FrTl3I4 (Cmmm), neutral Tl-on-I antisite (next to 1 Fr and 5 Tl), 32-atom cell
functional: DFT-PBEsol
total magnetization of the cell: 2 μ_B
highest spin moment of any atom: 0.438 μ_B

AsGa7InP7 (No. 6), middle one of the dopant pairs
functional: DFT-PBEsol
remark: doubtful: the cells may differ in a second way, such as a distortion that only some of them made, so their differences needn't come from the stated change
energy of the pair relative to the two isolated defects: 0.088 eV

AlCNbZr(10-10) (No. 164), thickness t = 8.3 Å
functional: DFT-HSE06
theoretical energy band gap: 0.00 eV

HfP2Pd2(11-20) (No. 164), thickness t = 3.9 Å
functional: DFT-HSE06
remark: doubtful: it includes the strain energy of another functional's geometry
specific surface energy: 1.06 J/m2

Ag2In, film, in (001) orientation,, ~12 Å thick ({0001} of the parent hexagonal lattice), outermost In replaced by Au
functional: BEEF-vdW
remark: doubtful
electronic DOS in a window of about ±0.2 eV centered on the Fermi energy: 0.374 states/eV per atom

CoNiPt2(11-20) (No. 166), thickness t = 4.0 Å
functional: vdW-DF-cx
electronic DOS in a window of about ±0.2 eV centered on the Fermi energy: 1.599 states/eV per atom
spin polarisation of the electronic states near the Fermi level: -72.73 %
highest spin moment of any atom: 2.103 μ_B

Mg2S2SeZn(100) (No. 36), thickness t = 11.9 Å
functional: DFT-PBEsol
electron affinity χ: 3.28 eV

AgAlLa4Zn2(10-10) (No. 166), thickness t = 6.1 Å
functional: DFT-HSE06
theoretical energy band gap: 0.00 eV